Q: What does GGA-PBE give for Bi2Mn2O3Se2 in I4/mmm (+3% uniaxial strain along [100], other dimensions held) (remark: not the ground state)?
A: The net magnetic moment μ is 1.01 μB per atom.

Task: estimate the r²SCAN result for MnTaF7 in P21/m.
Answer: net magnetic moment μ 0.56 μB per atom

Task: estimate the GGA-PBE result for Cr3AuZn2 in No. 164.
Answer: net magnetic moment μ 1.74 μB per atom

Q: What does r²SCAN+rVV10 give for Cu5Co3 in No. 229?
A: The net magnetic moment μ is 0.70 μB per atom.

Q: What does GGA-PBE give for ScMnCo in No. 38 (+2% biaxial strain in the (100) plane, other dimensions held) (remark: doubtful)?
A: The net magnetic moment μ is 0.53 μB per atom.

Task: estimate the DFT-LDA result for manganese selenide (MnSe) in No. 194 (remark: not the ground state).
Answer: net magnetic moment μ 1.48 μB per atom

Task: estimate the DFT-LDA result for Be2TaVP2 in P-6m2.
Answer: net magnetic moment μ 0.03 μB per atom

Q: What does mBJ give for manganese phosphorus trisulfide (MnPS3) in No. 12?
A: The net magnetic moment μ is 0.00 μB per atom.